First-principles data

According to M06-SX, BaCaIrGa [R3m, #160] has a theoretical band gap of 0.00 eV.